{"compound": "Zr7Hf2Mg3Li12N18", "space_group": "C2/m", "method": "HSE06", "calculated SOC-corrected band gap [eV]": 2.49}
{"compound": "AcNaTeSe", "space_group": "R3m", "system": "(11-20) slab", "method": "r2SCAN+rVV10", "E_surf [J/m2]": 0.76}